HSE06 at r2SCAN's lattice predicts that the N-La pair (N_O–La_Hf) in polar orthorhombic HfO2 (Pca21, #29) (charge +1, at a 3-fold site of O, C1 symmetry, local vibrational mode: the only one, mainly a stretch of O-N) (remark: its lab check passed, but had no case like this) has a ν_harm of 1090 cm^-1.
DFT-PBEsol predicts that the vacancy-C pair (V_O–C_O) in zircon (ZrSiO4) (most stable configuration on the diffusion path) (remark: not checked against measurements) has a V_rel (q = -2, E_F = VBM) of 5.3 Å³ and a ΔV_rel (q = -2, E_F = E_C) of -3.0 Å³.
DFT-PBEsol predicts that a N interstitial (N_i) in theta-Al2O3 (C2/m, #12) (most stable configuration on the diffusion path) (remark: not checked against measurements) has a V_rel (q = -1, E_F = VBM) of 8.8 Å³ and a ΔV_rel (q = -1, E_F = E_C) of 1.6 Å³.
r2SCAN ΔSCF predicts that the Sb–vacancy pair (E center) (V_Ge–Sb_Ge) in Ge-I (at the measured lattice, charge -3, atom: Ge with 4 Ge at 2.49 to 3.20 Å, 2.0 Å from the defect) (remark: such values missed their lab check; one k-point can split like atoms by about 0.3 eV) has a Ge 2p core-level binding energy shift from the defect-free crystal of -1.22 eV, a Ge 2p BE shift due to initial-state effects, relative to the perfect lattice of -1.21 eV and a screening contribution to the Ge 2p binding-energy shift with respect to the pristine crystal of -0.01 eV.
DFT (r2SCAN) gives the 99 O atoms in amorphous indium gallium zinc oxide with an atomic ratio of In:Ga:Zn = 2:1:1 (melt-quench model no. 8, without defects) (remark: not checked against measurements; a learned potential made the glass) an initial-state O 1s core-level shift (CLS) from the mean binding energy of all O sites, averaged over the 8 with 4 In nearest neighbours of -0.07 eV, an average initial-state O 1s binding energy shift of the 6 atoms bonded to 1 In and 2 Ga, relative to the average over all O atoms of -0.06 eV, a mean initial-state ΔE_B(O 1s) of the 5 atoms bonded to 1 In, 2 Ga and 1 Zn (vs. mean of all O) of 0.54 eV, a mean initial-state ΔE_B(O 1s) of the 11 atoms bonded to 1 In, 1 Ga and 1 Zn (vs. mean of all O) of -0.19 eV and a mean initial-state ΔE_B(O 1s) of the 6 atoms bonded to 1 In, 1 Ga and 2 Zn (vs. mean of all O) of 0.13 eV.
rev-vdW-DF2 predicts that CH3O adsorbed on Rh(111) precovered with 1.3 acac per nm² (1.57 nm² cell, acac: acetylacetonate) (remark: this method missed its lab check on clean surfaces) has a formation energy relative to CH4(g), H2O(g) and H2(g) of 0.82 eV.
hybrid DFT (HSE06) predicts that the vacancy-Sn pair (V_Zn–Sn_Zn) in B4 ZnO (global-minimum configuration found for each charge state) (remark: not checked against measurements) has a CTL (+2/+1) referenced to the valence band edge, cell volume changed hydrostatically by +1.5% of 0.135 eV, a (+2/+1) charge transition level above the VBM at -2% biaxial strain in the (001) plane of 0.145 eV, a (+2/+1) charge transition level above the VBM at +2% biaxial strain in the (001) plane of 0.225 eV, a thermodynamic transition level (+2/+1) relative to the valence band maximum, uniaxial stress along [100] giving -1% strain, energetically preferred orientation of 0.089 eV and a thermodynamic transition level (+2/+1) relative to the valence band maximum, uniaxial stress along [100] giving +1% strain, energetically preferred orientation of 0.099 eV.
vdW-DF2 gives CF2 on clean Ru(10-10) (coverage 1.09 × 10¹⁴ cm⁻², molecular state) (remark: the same calculation in r2SCAN+rVV10 missed its lab check; at best metastable, as a reacted form is lower in r2SCAN+rVV10) an adsorption energy, defined as E(adsorbate/surface) − E(surface) − E(free adsorbate) of -2.14 eV.
a collision-limit estimate on ωB97M-V//PBE0-D3(BJ) predicts that the gas-phase reaction NbF5(NH3) → NbF5 + NH3 (remark: not checked against measurements) has a log10 of the upper limit to the high-pressure-limit rate constant (s⁻¹) at 200 °C of 4.3, a log10 of the upper limit to the high-pressure-limit rate constant (s⁻¹) at 300 °C of 6.5 and a log10 of the upper limit to the high-pressure-limit rate constant (s⁻¹) at 400 °C of 8.0.
DFT (LDA) predicts that polar orthorhombic (Pca21) HfO2 with Sc on 6.25% of the cation sites and compensating vacancies on 1.56% of the O sites (coherent with the (001) plane of the polar phase at +2% biaxial strain, in its own most stable orientation, one SQS supercell (Hf30Sc2O63)) (remark: not checked against measurements) has a smallest of the three pseudocubic lattice parameters of 4.914 Å, a b_pc (a_pc ≤ b_pc ≤ c_pc) of 5.076 Å and a length of the longest pseudocubic cell edge of 5.278 Å.
rev-vdW-DF2 gives the elementary step Pt(CH2CHCH2)* + * → Pt(CH2CCH2)* + H* on Pt(111) (remark: this method missed its lab check) an activation energy (E_a) relative to the adsorbed reactant state of 1.07 eV.
r2SCAN + T-matrix gives K on a lattice site (K_C) in diamond (C) (charge state +1, 2 unpaired electrons) (remark: not checked against measurements; leaves out scattering by the defect's spin or reorientation) a lowest resonant phonon-scattering frequency, sharp or broad, from the scattering phase shifts of 7.5 THz.